With r2SCAN+rVV10//rev-vdW-DF2, we obtain for the elementary step MoOF4* + * → MoF4* + O* on Mo(321) (remark: this method puts whole depositions too far uphill) a reaction energy E_rxn, non-interacting separate adsorbates of -1.14 eV.